We ran rev-vdW-DF2//r2SCAN+rVV10 on the reaction MoCl5 → MoCl4* + Cl* at a full inhibitor layer of benzotriazole (bound by benzotriazole + OH* → C6H4N3* + H2O; 3.6 per nm²), less one molecule per cell, on amorphous Al$_{2}$O$_{3}$ surface bearing 7.2 OH groups per nm² (1.11 nm² cell) (remark: not checked against measurements; an unconfirmed saddle; one patch of a glass that a learned potential made; the slab has a lower form) and found that its transition-state energy relative to the separated reactants is -0.34 eV, its activation barrier relative to the adsorbed state is 1.01 eV and its TS energy on the inhibited surface relative to that on the uninhibited surface, each at its best site is 1.08 eV.
We ran r2SCAN+rVV10 on the reaction Si-C + H2O → Si-OH + H-C of one molecule with one Si-C bond in Si$_{36}$N$_{22}$C$_{28}$H$_{54}$ model of a-SiCN:H at 39 at% H (at one 1.89 Å bond picked for a low product, with the attacked Si bonded to 1 H, 1 N and 2 C, and the leaving C to 1 H and 3 Si at angles of 90°, 110° and 146° to the bond) (remark: barely checked against measurements; the glass is a bond-switching model; probably about 0.2 eV too low, to judge by coupled cluster on molecules) and found that its saddle-point energy (isolated molecule + pristine glass taken as zero) is 1.35 eV and its transition-state energy above the molecule's lowest state beside the bond is 1.77 eV.
When the reaction Ru(EtCp)2 → C14H17Ru* + H* (by C-H scission; Ru(EtCp)2 = bis(ethylcyclopentadienyl)ruthenium) at a full inhibitor layer of benzotriazole (bound by benzotriazole → C6H5N3*; 1.9 per nm²), less one molecule per cell, on clean Ru(0001) surface (1.57 nm² cell) is calculated with optB88-vdW//r2SCAN+rVV10 (remark: not checked against measurements), the transition-state energy relative to the separated reactants is -1.06 eV, the activation barrier relative to the adsorbed state is 0.16 eV, the TS energy on the inhibited surface relative to that on the uninhibited surface, each at its best site is 0.61 eV and the reaction energy with the products still adsorbed, referenced to the separated reactants is -1.76 eV.
We ran ωB97M-V//r2SCAN+rVV10 with a CCSD(T) cluster correction on the reaction Si-H* + SiH2Cl2 → Si-Cl* + SiH3Cl on 2×1 reconstruction of the Si$_{0.5}$Ge$_{0.5}$ (100) surface terminated with one hydrogen per dimerized atom (1.22 nm² cell) (remark: r2SCAN+rVV10 missed its lab check on barriers; one random arrangement of the alloy) and found that its transition-state energy relative to the separated reactants is 1.30 eV.
When the reaction CHO2* + H2O → HCOOH + OH* at a full inhibitor layer of HCOOH (bound by HCOOH → CHO2* + ½ H2; 6.7 per nm²) on clean Cu(111) surface (1.48 nm² cell) is calculated with optB88-vdW//r2SCAN+rVV10 (remark: r2SCAN+rVV10 missed its lab check on layers' densities and losses), the transition-state energy relative to the separated reactants is -0.21 eV, the reaction energy with the products still adsorbed, referenced to the separated reactants is -0.23 eV, the overall energy change of reaction from isolated reactants to isolated products is 0.21 eV and the byproduct desorption energy, E$_{des}$ is 0.44 eV.
When the reaction O-[C3H9Si]* + Ru(EtCp)2 → O-Ru(EtCp)* + [C3H9Si]EtCp (Ru(EtCp)2 = bis(ethylcyclopentadienyl)ruthenium) at a full inhibitor layer of (dimethylamino)trimethylsilane (bound by SiMe3(NMe2) + H* → SiC3H9* + C2H7N; 2.8 per nm²) on Cu$_{2}$O(100) model of the Cu native oxide, with 5.6 bridging OH sites per nm² (1.43 nm² cell) is calculated with HSE06-D3(BJ)//r2SCAN+rVV10 (remark: not checked against measurements; from a constrained structure, not a true saddle), the transition-state energy relative to the separated reactants is 5.47 eV and the activation barrier relative to the adsorbed state is 6.23 eV.
We ran optB88-vdW//r2SCAN+rVV10 on the reaction Ru(PhEt)(Et-chd) → Ru(PhEt)* + Et-chd* (Ru(PhEt)(Et-chd) = (1-ethyl-1,4-cyclohexadiene)(ethylbenzene)ruthenium) at a full inhibitor layer of aniline (bound by aniline → C6H6N* + ½ H2; 4.5 per nm²), less one molecule per cell, on TiN(100) (clean surface) (1.78 nm² cell) (remark: not checked against measurements; a higher saddle may lie on the way; from a constrained structure, not a true saddle) and found that its transition-state energy relative to the separated reactants is 1.46 eV and its TS energy on the inhibited surface relative to that on the uninhibited surface, each at its best site is 1.48 eV.
We ran optB88-vdW//r2SCAN+rVV10 on the reaction N-H* + MoCl5 → N-MoCl4* + HCl at a full inhibitor layer of (dimethylamino)trimethylsilane (bound by SiMe3(NMe2) + H* → SiC3H9* + C2H7N; 2.5 per nm²), less one molecule per cell, on amorphous Si$_{2}$N$_{2}$O with surface coverages of 1.7 nm⁻² for NH$_{2}$, 3.4 nm⁻² for OH and 3.4 nm⁻² for NH (1.18 nm² cell) (remark: not checked against measurements; its edge-sharing tetrahedra may be unusually reactive; one patch of a glass that a learned potential made; the slab has a lower form) and found that its transition-state energy relative to the separated reactants is 0.14 eV, its activation barrier relative to the adsorbed state is 1.04 eV, its TS energy on the inhibited surface relative to that on the uninhibited surface, each at its best site is 0.66 eV, its reaction energy with the products still adsorbed, referenced to the separated reactants is -0.30 eV and its overall energy change of reaction from isolated reactants to isolated products is -0.02 eV.
We ran rev-vdW-DF2//r2SCAN+rVV10 on the reaction [C5H13O2Si]* + Ru(tmm)(CO)3 → [C5H13O2Si]Ru(tmm)(CO)2* + CO (Ru(tmm)(CO)3 = tricarbonyl(trimethylenemethane)ruthenium) at a full inhibitor layer of trimethoxy(propyl)silane (bound by Si(nPr)(OMe)3 + H* → SiC5H13O2* + CH4O; 2.8 per nm²) on amorphous SiO$_{2}$ surface bearing 4.1 OH groups per nm² (1.45 nm² cell) (remark: not checked against measurements; an unconfirmed saddle; one patch of a glass that a learned potential made; the slab has a lower form) and found that its transition-state energy relative to the separated reactants is 1.37 eV and its activation barrier relative to the adsorbed state is 1.77 eV.
We ran HSE06-D3(BJ)//r2SCAN+rVV10 on the reaction [C2H3O2]* + HfCpCl3 → Cl* + [C2H3O2]Hf(C5H5)Cl2 (HfCpCl3 = trichloro(cyclopentadienyl)hafnium) at a full inhibitor layer of acetic acid (bound by AcOH + NH2* → C2H3O2* + NH3; 4.3 per nm²) on NH$_{2}$/NH-terminated amorphous Si$_{3}$N$_{4}$ (4.3 NH$_{2}$/nm², 4.3 NH/nm²) (1.16 nm² cell) (remark: not checked against measurements; from a constrained structure, not a true saddle; its edge-sharing tetrahedra may be unusually reactive; one patch of a glass that a learned potential made; the slab has a lower form; the true top may be higher) and found that its transition-state energy relative to the separated reactants is 0.34 eV and its activation barrier relative to the adsorbed state is 1.37 eV.
We ran PBE0-D3(BJ) on r2SCAN+rVV10 geometries on the reaction Si-H + H2 → Si-H + H2 of one molecule with one Si-H bond in amorphous Si:H at 10 at.% H concentration (cell composition H$_{12}$Si$_{108}$) (at one 1.5 Å bond picked as typical, with the attacked Si bonded to H at 1.50, Si at 2.33, Si at 2.35 and Si at 2.48 Å, and the leaving H to 1 Si) (remark: barely checked against measurements; a learned potential made the glass; other bonds change too; some cells of the glass have a lower form; probably about 0.2 eV too low, to judge by coupled cluster on molecules) and found that its saddle-point energy (isolated molecule + pristine glass taken as zero) is 2.35 eV.
We ran rev-vdW-DF2//r2SCAN+rVV10 on the reaction Mo(CO)6 → Mo(CO)5* + CO* at a full inhibitor layer of acetylacetone (enol) (bound by Hacac → C5H7O2* + ½ H2; 2.7 per nm²) on clean W(110) surface (1.48 nm² cell) (remark: not checked against measurements; from a constrained structure, not a true saddle; other bonds change too; the inhibitors move aside, over an unknown barrier; the top may be a constrained point on the way into the layer) and found that its transition-state energy relative to the separated reactants is 1.95 eV and its TS energy on the inhibited surface relative to that on the uninhibited surface, each at its best site is 6.79 eV.
We ran ωB97M-V//r2SCAN+rVV10 on the reaction Hf(NO3)4 → Hf(NO3)3* + NO3* on amorphous HfO$_{2}$ surface bearing 6.7 OH groups per nm² (1.19 nm² cell) (remark: r2SCAN+rVV10 missed its lab check on barriers; a higher saddle may lie on the way; one patch of a glass that a learned potential made) and found that its transition-state energy relative to the separated reactants is -2.37 eV.
We ran PBE0-D3(BJ) on r2SCAN+rVV10 geometries on the reaction Si-Si + HF → Si-F + H-Si of one molecule with one Si-Si bond in a-SiC:H (42 at.% H, Si$_{40}$C$_{44}$H$_{60}$) (at one 2.4 Å bond picked as typical, with the attacked Si bonded to 1 H, 1 C and 2 Si, and the leaving Si to 3 C and 1 Si at angles of 89°, 111° and 119° to the bond) (remark: barely checked against measurements; the glass is a bond-switching model; other bonds change too; probably about 0.2 eV too low, to judge by coupled cluster on molecules; the highest of 2 saddles) and found that its saddle-point energy (isolated molecule + pristine glass taken as zero) is 1.74 eV and its transition-state energy above the molecule's lowest state beside the bond is 2.12 eV.
When the reaction HfCl4 → HfCl3* + Cl* at a full inhibitor layer of aniline (bound by aniline → aniline*; 1.8 per nm²) on clean Pt(111) surface (1.67 nm² cell) is calculated with rev-vdW-DF2//r2SCAN+rVV10 (remark: not checked against measurements; the top may be a constrained point on the way into the layer), the transition-state energy relative to the separated reactants is -0.73 eV and the TS energy on the inhibited surface relative to that on the uninhibited surface, each at its best site is 0.47 eV.
When the reaction O-H* + MoO2Cl2 → O-MoO2Cl* + HCl at a full inhibitor layer of trimethoxy(propyl)silane (bound by Si(nPr)(OMe)3 + H* → SiC5H13O2* + CH4O; 2.3 per nm²), less one molecule per cell, on hydroxylated m-ZrO$_{2}$($\bar{1}$11), bridging OH coverage 4.5 nm⁻² (1.33 nm² cell) is calculated with HSE06-D3(BJ)//r2SCAN+rVV10 (remark: not checked against measurements; an unconfirmed saddle), the transition-state energy relative to the separated reactants is -2.10 eV, the activation barrier relative to the adsorbed state is 0.59 eV and the TS energy on the inhibited surface relative to that on the uninhibited surface, each at its best site is 0.23 eV.
When the reaction Si-N + NH3 → Si-NH2 + H-N of one molecule with one Si-N bond in Hf$_{2}$Si$_{2}$O$_{5}$N$_{2}$ glass (at one 1.69 Å bond picked as typical, with the attacked Si bonded to 2 O and 2 N, and the leaving N to 3 Si at angles of 120° and 151° to the bond) is calculated with r2SCAN+rVV10 (remark: barely checked against measurements; a learned potential made the glass; other bonds change too; probably about 0.2 eV too low, to judge by coupled cluster on molecules; the search is unsure in glasses with a metal; the attacked bond doesn't fully break), the saddle-point energy (isolated molecule + pristine glass taken as zero) is 2.22 eV.
We ran rev-vdW-DF2 on r2SCAN+rVV10 geometries on the reaction Ge-S + HF → Ge-F + H-S of one molecule with one Ge-S bond in GeS$_{2}$ glass (at one 2.35 Å bond picked for a low transition state, with the attacked Ge bonded to 2 S, and the leaving S to 2 Ge at an angle of 83° to the bond) (remark: barely checked against measurements; a learned potential made the glass; probably about 0.2 eV too low, to judge by coupled cluster on molecules; the attacked bond doesn't fully break) and found that its saddle-point energy (isolated molecule + pristine glass taken as zero) is 0.10 eV and its transition-state energy above the molecule's lowest state beside the bond is 0.31 eV.
When the reaction Si-O + HF → Si-F + H-O of one molecule with one Si-O bond in borosilicate glass with four B to 15 Si (modelled as Si30B8O72) (mean over 3 typical bonds) is calculated with rev-vdW-DF2 on r2SCAN+rVV10 geometries (remark: barely checked against measurements; the glass is a bond-switching model; probably about 0.2 eV too low, to judge by coupled cluster on molecules), the saddle-point energy (isolated molecule + pristine glass taken as zero) is 0.97 eV and the transition-state energy above the molecule's lowest state beside the bond is 1.32 eV.
We ran rev-vdW-DF2 on r2SCAN+rVV10 geometries on the reaction Si-O + HF → Si-F + H-O of one molecule with one Si-O bond in SiCO glass without hydrogen (carbon content 9 at.%, represented by Si$_{42}$C$_{10}$O$_{64}$) (at one 1.6 Å bond picked as typical, with the attacked Si bonded to 3 O and 1 C, and the leaving O to 2 Si at an angle of 131° to the bond) (remark: barely checked against measurements; the glass is a bond-switching model; probably about 0.2 eV too low, to judge by coupled cluster on molecules; the attacked bond doesn't fully break; a higher saddle may lie on the way) and found that its saddle-point energy (isolated molecule + pristine glass taken as zero) is 1.06 eV and its transition-state energy above the molecule's lowest state beside the bond is 1.43 eV.
We ran ωB97M-V//r2SCAN+rVV10 on the reaction O-H* + Si2Cl6 → O-Si(SiCl3)Cl2* + HCl (first ligand exchange; SiCl3 = trichlorosilyl) on amorphous InGaZnO$_{4}$ with 6.9 OH groups per square nanometer (1.16 nm² cell) (remark: r2SCAN+rVV10 missed its lab check on barriers; a barrierless path may exist; one patch of a glass that a learned potential made) and found that its transition-state energy relative to the separated reactants is -0.97 eV and its reverse activation energy from the adsorbed products is 0.39 eV.
When the reaction Si-CH3 + HBr → Si-Br + CH4 of one molecule with one Si-CH3 bond in organosilicate glass (SiCOH) with two methyl groups to three Si (modelled as Si27C18O45H54) (at one 1.85 Å bond picked as typical, with the attacked Si bonded to 3 O and 1 C, and the leaving C to 3 H and 1 Si at angles of 108°, 112° and 113° to the bond) is calculated with r2SCAN+rVV10 (remark: barely checked against measurements; the glass is a bond-switching model; probably about 0.2 eV too low, to judge by coupled cluster on molecules; a higher saddle may lie on the way), the saddle-point energy (isolated molecule + pristine glass taken as zero) is 1.39 eV and the transition-state energy above the molecule's lowest state beside the bond is 1.74 eV.
We ran HSE06-D3(BJ)//r2SCAN+rVV10 on the reaction PH3(g) → PH2* + H* (dissociative adsorption) at the two atoms of one dimer (bare Si and bare Si) on clean Si(001)-(2×1) with one subsurface Ga atom just below the reaction site (2.36 nm² cell) (remark: r2SCAN+rVV10 missed its lab check on barriers) and found that its transition-state energy relative to the separated reactants is -0.59 eV and its reverse reaction barrier is 1.75 eV.
When the reaction P-O + HF → P-F + H-O of one molecule with one P-O bond in phosphosilicate glass with one P to eight Si (modelled as Si32P4O74) (at one 1.57 Å bond picked as typical, with the attacked P bonded to 4 O, and the leaving O to 1 P and 1 Si at an angle of 132° to the bond) is calculated with r2SCAN+rVV10 (remark: barely checked against measurements; the glass is a bond-switching model; other bonds change too; probably about 0.2 eV too low, to judge by coupled cluster on molecules; the highest of 2 saddles; the H passes by way of another atom; a higher saddle may lie on the way), the saddle-point energy (isolated molecule + pristine glass taken as zero) is 0.89 eV and the transition-state energy above the molecule's lowest state beside the bond is 1.27 eV.